Computed values

[SevenNet-l3i5 (machine-learned potential)] strontium hexafluoroplumbate (space group R3̄, no. 148): lowest optical phonon at the zone centre (negative if imaginary) = 78.89 cm⁻¹
[PET-MAD-S 1.6+D3(BJ) (machine-learned potential)] Br₄GaHg (space group P1̄, no. 2): lowest optical phonon at the zone centre (negative if imaginary) = 25.62 cm⁻¹